Calculated properties

| Compound | Space group | Method | Result |
|---|---|---|---|
| Rb2KCeCl6 | P21/c | r²SCAN+U | energy above the convex hull 19 meV/atom; theoretical density 2.72 g/cm^3 |
| In3Pd4Zr2 | P-3m1, No. 164 | r2SCAN | optical reflectivity R at 450 nm 45 %; optical reflectivity R at 550 nm 45 %; optical reflectivity R at 633 nm 44 %; optical reflectivity R at 650 nm 45 % |
| ErNaSe2 | R-3m, No. 166 | r2SCAN | zz component of the Na electric-field-gradient tensor in its principal axis system -0.141 ×10²¹ V/m²; asymmetry parameter of the electric field gradient at Na 0.00; unsigned quadrupole coupling constant (QCC) of Na 0.354 MHz; highest zero-field quadrupole resonance frequency of the Na nuclei 0.177 MHz; zz component of the Se electric-field-gradient tensor in its principal axis system -0.044 ×10²¹ V/m²; asymmetry parameter of the electric field gradient at Se 0.00 |
| BeRb4O3 | P-1, No. 2 | r2SCAN | ⟨V_Bader⟩(Rb) 25.5 Å^3; ⟨V_Bader⟩(Be) 1.7 Å^3; ⟨V_Bader⟩(O) 19.4 Å^3 |